DFT results

- amorphous SiO2 with 4.1 OH per nm², surface O atom (bonded to Si, and to Hf of the adsorbate; 0.7 Å below the adsorbate-free surface's top heavy atom) beside reacted Hf(OEt)4 (split into C6H15HfO3 (on O) and C2H5O (on Si)), coverage 0.34 per nm²: r2SCAN ΔSCF on r2SCAN+rVV10 geometries (remark: its lab check passed, but had no case like this; one small patch, and a learned potential made the glass; the surface is metastable, as it has a lower form; other products may be lower) core-level O 1s binding energy (from the vacuum level of the adsorbate-free surface, calibrated to one measured line) 536.16 eV, core-level O 1s binding-energy shift (relative to the substrate's own line) -2.04 eV, initial-state part of the O 1s shift (relative to the substrate's own line) -1.57 eV, final-state (screening) part of the O 1s shift (relative to the substrate's own line) -0.47 eV
- hydroxyl-covered monoclinic HfO₂(1̄11) with OH densities of 2.3 nm⁻² (terminal) and 2.3 nm⁻² (bridging), surface O atom (bonded to Hf, and to Hf of the adsorbate; accepting an H bond from O; 0.1 Å above the adsorbate-free surface's top heavy atom) beside the adsorbed product of the step O-H* + Hf(MeCp)2Me(OMe) → O-Hf(MeCp)2(OMe)* + CH4, adsorbed at a surface density of 0.76 × 10¹⁴ per cm²: r2SCAN ΔSCF on r2SCAN+rVV10 geometries (remark: its lab check passed, but had no case like this; the product may have lower forms) core-level O 1s binding energy (from the vacuum level of the adsorbate-free surface, calibrated to one measured line) 534.77 eV, core-level O 1s binding-energy shift (relative to the substrate's own line) -0.44 eV, initial-state part of the O 1s shift (relative to the substrate's own line) -0.38 eV, final-state (screening) part of the O 1s shift (relative to the substrate's own line) -0.06 eV